| Formula | Space group | Functional | net magnetic moment μ [μB/atom] |
|---|---|---|---|
| Fe2Zr3Ge4 | #12 | r²SCAN | 0.0 |
| ZnCu2La5 | #140 | r²SCAN | 0.1 |
| Pu2MnK3S6 | #12 | r2SCAN+rVV10 | 1.2 |
| Cr2KF12 | #2 | r2SCAN+U+rVV10 | 0.1 |
| Na2TlOsBr8 | P2/m | r2SCAN+rVV10 | 0.0 |
| NpI2Br2 | P2/m | r2SCAN+rVV10 | 0.0 |
| La4IrSn | P21/m | r²SCAN | 0.0 |
| NpMnLiS4 | #15 | r²SCAN | 1.0 |